* a-InGaZnO4 (low density, 5.24 g/cc), O atom (bonded to 3 In and 1 Zn; 3.51 Å from the defect) at an O vacancy (charge +2; the missing O was bonded to 2 Ga and 1 Zn; nearest metals Zn at 2.3 Å, Ga at 2.5 Å, Ga at 2.7 Å, In at 3.3 Å and Ga at 3.8 Å): r2SCAN meta-GGA (remark: not checked against measurements; a learned potential made the glass; includes a lasting rearrangement of the glass; without the cell's charged background, about 0.2 eV higher per unit of positive charge; with the core hole its sign may differ) initial-state O 1s binding-energy shift (relative to its element's mean in the defect-free film) -0.06 eV, initial-state O 1s binding-energy shift (relative to the same atom without the defect) 0.07 eV